When the surface reaction MoOF₃_ads → MoOF₂_ads + F_ads on Mo(110) with 10.7 × 10¹⁴ cm⁻² of preadsorbed O (1.12 nm² surface supercell) is calculated with harmonic transition-state theory on rev-vdW-DF2 (remark: this method missed its lab check on clean surfaces' barriers; the layer rearranges into a higher form than its reference, and a lower one may exist; an adsorbed state may be short-lived; the layer has a lower arrangement that the search missed), the common logarithm of the rate constant of the back reaction in s⁻¹ per site, at 300 °C and unit coverages is 4.3.
When CuInP₂S₆-type monolayer CuInP₂S₆ (biaxially strained by -2%, optimized starting from a polar structure, up-polarized) is calculated with r²SCAN+rVV10 (remark: not checked against measurements), the Γ-point valence band edge referenced to the upper vacuum level is -5.861 eV and the Γ-valley conduction band edge E_c relative to the vacuum level on the upper side is -3.636 eV.
We ran r2SCAN meta-GGA on interstitial W in amorphous Ta₇₅Si₂₅ (relaxed from the largest voids, site-averaged) (remark: a learned potential made the glass) and found that its Bader charge of W at its equilibrium site is -0.69 e, its Bader volume of W at its equilibrium site is 18.8 Å3, its atomic magnetic moment of W at a local energy minimum is 0.0 μB and its shortest interatomic distance from W after relaxation is 2.49 Å.
We ran r2SCAN meta-GGA on an O atom (bonded to 3 In; 2.78 Å from the defect) at interstitial H (charge -1; as H on metal; nearest metals In at 1.8 Å, In at 1.8 Å, In at 3.2 Å, In at 3.3 Å and In at 3.5 Å) in amorphous In-Ga-Zn oxide (In:Ga:Zn = 10:1:1) (remark: not checked against measurements; a learned potential made the glass; usually not the lowest form at this charge; includes a lasting rearrangement of the glass; without the cell's charged background, about 0.2 eV higher per unit of positive charge; with the core hole its sign may differ) and found that its O 1s XPS binding energy shift (initial-state approximation) referenced to the mean of all O sites in the defect-free film is -0.73 eV and its initial-state oxygen 1s core-electron binding energy minus that of the same atom without the defect is -0.50 eV.
We ran r2SCAN meta-GGA on a Ge_Y center in beta-YF₃ and found that its minimum Ge–F interatomic distance in charge state +1 is 1.80 Å, its magnitude of the Ge displacement from its lattice site for defect charge +1 is 0.44 Å, its minimum Ge–F interatomic distance in charge state -3 is 2.22 Å and its magnitude of the Ge displacement from its lattice site for defect charge -3 is 0.75 Å.
When the reaction SiI2(CH3)2* → SiI(CH3)2* + I* on Cu(111) is calculated with optB88-vdW//rev-vdW-DF2 (remark: not checked against measurements; an adsorbate has partly split), the reaction energy relative to isolated adsorbed species, without coadsorbate interactions is -1.16 eV.
We ran r2SCAN meta-GGA on O_i defect in amorphous In-Ga oxide, cation ratio In:Ga = 1:2 (E_F = E_c, μ = ½E(O₂), O_a–O_b peroxo species when q = 0, r(O_a–Ga) = 1.90, 2.05 Å, r(O_b–Ga) = 1.97, 2.01 Å) (remark: a learned potential made the glass; not checked against measurements, and a related check on crystals missed; one site in one model) and found that its defect formation energy, q = -2 is -1.16 eV.
We ran a collision-limit estimate on ωB97M(2)//PBE0-D3(BJ) on the gas-phase reaction Ta(NEt)(OH)3 → Ta(NEt)(OH)2 + OH (remark: not checked against measurements) and found that its upper limit of log10 k∞ (k∞ in s⁻¹) at 200 °C is -38.8, its upper limit of log10 k∞ (k∞ in s⁻¹) at 300 °C is -28.8 and its upper limit of log10 k∞ (k∞ in s⁻¹) at 400 °C is -21.9.
We ran optB88-vdW//rev-vdW-DF2 on AlCl adsorbed on the Al/Sc termination of Al₃Sc(111) (remark: the same calculation in rev-vdW-DF2 missed its lab check on binding energies) and found that its harmonic free energy of adsorption at 10 Pa and 200 °C is -0.78 eV, its harmonic free energy of adsorption at 10 Pa and 300 °C is -0.55 eV and its harmonic free energy of adsorption at 10 Pa and 400 °C is -0.32 eV.
We ran LAK on r²SCAN geometries on an O atom (bonded to 2 In and 2 Zn at 1.99 to 2.40 Å) in amorphous InGaZnO4 of low density (4.75 g/cm³) (defect-free, quenched sample 5) (remark: such values missed their lab check; a learned potential made the glass) and found that its ¹⁷O quadrupole coupling C_Q (eQV_zz/h) is 2.54 MHz.
We ran RPBE//r²SCAN+rVV10 on the etch step (*N)2SnF2 + HCl(g) → (*N)SnClF2 + *NH (HCl breaking the Sn-N back bond; once the site has reacted with 1 HF; Sn in place of the reacting Si atom; the site also has a dative bond to *NH2) on (0001)-oriented β-Si₃N₄ covered by NH₂ and NH species at respective areal densities of 6.0 and 6.0 per nm² (1.50 nm² supercell) (remark: not checked against measurements; a lower adsorbed state, with the proton already passed, may exist; a proton is already shared or passed in the adsorbed state) and found that its adsorption energy ΔE_ads of the unreacted species (more negative = more strongly bound) is -0.55 eV.
We ran ωB97M-V//ωB97X-D3(BJ) on gaseous B(NH3) (name: ammineboron) (remark: the neutral has a lower form) and found that its change in cation energy upon geometry optimization from the neutral structure is -0.10 eV.
We ran B3LYP-D4/C-PCM with no outer waters on the water-solvated [MoO(NH₃)(OH)₃(H₂O)] complex (spin doublet, distorted octahedral coordination) and found that its bond length r(O-H) at the H bearing the most positive charge is 0.970 Å, its ZPE is 275.0 kJ mol⁻¹ and its number of atoms coordinated to Mo is 6.
We ran rev-vdW-DF2 on the reaction Ru(CH3C(O)CC(CH3)O)(acac)(CO)2* → Ru(acac)(CO)2* + CH3C(O)CC(CH3)O* on Al-terminated RuAl(100) (acac: acetylacetonate) (remark: the barrier may be too low, as DFT didn't follow the whole path) and found that its stretched Ru-O bond length in the TS geometry (bond breaking) is 3.41 Å, its rigid-slab imaginary frequency at the first-order saddle point, given as a positive number is 50 cm^-1, its Q_ads^TS (Bader, net) is -4.24 e and its ΔZPE‡ (forward) is -0.04 eV.
When F on O's site next to Zn on In's site in bixbyite In2O3 (space group Ia-3) (charge 0, on the In site with 6 O at 2.13 to 2.23 Å, atom: F with 3 In at 2.18 to 2.34 Å, 1 Zn at 2.61 Å and 3 O at 2.73 to 2.80 Å, part of the defect) is calculated with r2SCAN meta-GGA, the F Bader charge q (ground state) is -0.81 e.
When the WF₆ adsorption complex on OH-covered amorphous Al₂O₃, with 7.2 OH groups/nm² (molecular adsorption, coverage 0.90 nm⁻²) is calculated with RPA+rSE@PBEsol//r²SCAN+rVV10 (remark: not checked against measurements; one small patch, and a learned potential made the glass; the surface is metastable, as it has a lower form; a bond of the surface opens), the E_ad (negative values indicate attraction to the surface) is -1.20 eV.
When one HCl molecule on free-standing graphene with a ten-atom hole (two fused rings) whose 8 rim atoms each carry one H is calculated with transition-state theory on HSE06-D3(BJ) on r²SCAN+rVV10 geometries (remark: not checked against measurements; rough, by a factor of ten or more; no tunnelling), the log10 k (through-sheet barrier-crossing rate k in s⁻¹ per opening, from gas at 1 bar, 25 °C) is -0.1 and the log10 k (through-sheet barrier-crossing rate k in s⁻¹ per opening, from gas at 1 bar, 400 °C) is 3.2.
When one Rh atom on free-standing monolayer h-BN with a V_B + 3 O complex (single B vacancy, 3 rim atoms replaced by O) is calculated with RPBE on r²SCAN+rVV10 geometries (remark: not checked against measurements; a trap on the path costs more to leave), the through-sheet diffusion barrier from where the atom lands is 1.04 eV.
We ran DFT (PBEsol) on the perovskite modification of SrTiO₃ ((110) film clamped to the lattice of SrIrO3, space group Cc, pseudocubic axes a ≤ b) (remark: not checked against measurements) and found that its a-axis lattice constant is 3.898 Å, its unit-cell dimension b is 3.898 Å, its lattice parameter c is 3.927 Å, its V_cell/Z is 59.67 Å3, its mean interoctahedral B–X–B bond angle is 169.9 ° and its largest cell-angle deviation Δθ_max from 90° is 0.9 °.
When tetragonal P42/nmc Hf₀.₅Zr₀.₅O₂ with Al substituting 6.25% of the cation sites and charge-compensating vacancies on 1.56% of the O sites (coherent with the (001) plane of the polar phase at -2% biaxial strain, in its own most stable orientation, one SQS supercell (Hf₁₅Zr₁₅Al₂O₆₃)) is calculated with r²SCAN+rVV10, the Al effective coordination number is 4.0, the average bond length of Al is 1.816 Å, the Hf effective coordination number is 6.5, the average bond length of Hf is 2.118 Å, the Zr effective coordination number is 6.7 and the average bond length of Zr is 2.138 Å.
We ran PBE0-D3(BJ)//ωB97X-D3(BJ) on the product complex (PC) for the silylation SnCl₂(g) + Si₂H₆(g) → Sn(SiH₃)Cl(g) + SiH₃Cl(g) (spin multiplicity 1) (remark: not checked against measurements) and found that its enthalpy minus the summed enthalpies of the isolated reactants, all at 298 K is 12.1 kJ mol⁻¹.
We ran r²SCAN + Boltzmann transport with a constant mean free path on BiCuCa (space group #194) (relaxed using the r2SCAN functional) (remark: this method missed its lab check; without dispersion, so weakly bound layers or chains may lie too far apart; its Fermi surface is small, so slight doping could change this greatly; it has a gap, or nearly one, in some functional, so may be no metal; the mean Hall coefficient's sign depends on the scattering that is assumed; the bands' parts of the mean Hall coefficient nearly cancel, so unequal scattering could change even its sign; so anisotropic that a polycrystal's value can lie far from the mean) and found that its weak-field ordinary Hall coefficient at 295 K with the magnetic field along the a axis is -224 ×10⁻¹⁰ m³/C, its low-field ordinary R_H (295 K, H ∥ c) is 345 ×10⁻¹⁰ m³/C and its orientationally averaged weak-field ordinary Hall coefficient at 295 K is -34.4 ×10⁻¹⁰ m³/C.
When Sc-doped wurtzite GaN with Sc on 4.17% of cation sites (zero pressure, single Ga₄₆Sc₂N₄₈ SQS realization, uniform (no nucleation or domain walls) switching through the layered hexagonal structure) is calculated with r2SCAN meta-GGA (remark: not checked against measurements), the polarisation switching barrier is 457.2 meV per formula unit and the energy offset of the reversed-polarization state from the starting state, without dopant migration is 0.0 meV per formula unit.
When the band of the Si-H stretch of SiH bonded to four Si (one mode per cell) at the reacting site after the step SnH4(g) → SnH3* + H* (at an adatom and the nearest rest atom (bare Si and bare Si)) on clean Si(111)-2×2 with adatoms (1.5 nm² cell) is calculated with r²SCAN+rVV10 (remark: the product may have lower forms), the average length of the stretching bonds is 1.497 Å and the Cartesian force constant of the bonded pair projected onto the bond axis is 15.9 eV/Å².